Simulation summary

| Crystal | Symmetry | Case | Method | Remark | Result |
|---|---|---|---|---|---|
| hexagonal carborundum | P6_3mc | brittle cleavage parallel to the (10-10) crystallographic plane, B4 structure, cut through a 1.77 Å interplanar gap, each side ending in Si and C atoms | r²SCAN | - | rigid separation energy (at a rigid opening of 1.05 Å) 4.646 J/m²; rigid separation energy (at a rigid opening of 1.4 Å) 5.689 J/m²; rigid separation energy (at a rigid opening of 1.9 Å) 6.329 J/m²; rigid separation energy (at a rigid opening of 2.6 Å) 6.597 J/m²; rigid separation energy (at a rigid opening of 3.6 Å) 6.697 J/m²; rigid separation energy (rigidly separated, far apart) 6.730 J/m² |
| cubic nickel monoaluminide | Pm-3m | (110) cleavage with Cu replacing Ni atoms at the fracture plane, Cu at 2.16 atoms per nm² = 1 per 4 primitive cells of the plane, no net charge, fracture between atomic planes spaced 2.02 Å, Ni+Al-terminated on both sides | r²SCAN | - | rigid separation energy (at a rigid opening of 2.2 Å) 3.374 J/m²; rigid separation energy (rigidly separated, far apart) 3.606 J/m² |
| cubic copper | Fm-3m | (100) cleavage with Ca replacing Cu atoms at the fracture plane, Ca areal density 3.92 nm⁻², i.e. 1 per 4 in-plane primitive cells, uncharged cell, interlayer spacing 1.79 Å at the cut | r²SCAN | - | rigid separation energy (at a rigid opening of 2.2 Å) 2.529 J/m²; rigid separation energy (rigidly separated, far apart) 2.850 J/m² |
| Rh | Fm-3m | cleavage through a sheet of Se on Rh sites in the (111) plane, 4.0 Se per nm² or 1 per 4 primitive cells of the plane, neutral cell, cut between atomic planes 2.19 Å apart | r²SCAN | r2SCAN probably overstates the clean faces' magnetism | rigid separation energy (rigidly separated, far apart) 3.489 J/m² |
| cubic cobalt disilicide | Fm-3m | decohesion at a (111) layer of interstitial oxygen atoms, CaF2-type structure, O areal density 2.05 nm⁻² or 1 per 4 in-plane primitive cells, neutral supercell, cut between layers spaced 1.53 Å, Si outermost on both faces | r²SCAN | - | rigid separation energy (rigidly separated, far apart) 3.505 J/m² |
| cubic CuBe | Pm-3m | brittle cleavage parallel to the (110) crystallographic plane, cleaved between atomic layers 1.89 Å apart, each surface terminated by both Cu and Be | r²SCAN | - | rigid separation energy (at a rigid opening of 0.15 Å) 0.123 J/m²; rigid separation energy (at a rigid opening of 0.3 Å) 0.424 J/m²; rigid separation energy (at a rigid opening of 0.45 Å) 0.816 J/m²; rigid separation energy (at a rigid opening of 0.6 Å) 1.239 J/m²; rigid separation energy (at a rigid opening of 0.8 Å) 1.788 J/m²; rigid separation energy (at a rigid opening of 1.05 Å) 2.392 J/m² |
| cubic iridium | Fm-3m | (111) cleavage with Rh replacing Ir atoms at the fracture plane, Rh areal density 3.91 nm⁻², i.e. 1 per 4 in-plane primitive cells, uncharged cell, interlayer spacing 2.22 Å at the cut | r²SCAN | - | rigid separation energy (rigidly separated, far apart) 5.123 J/m² |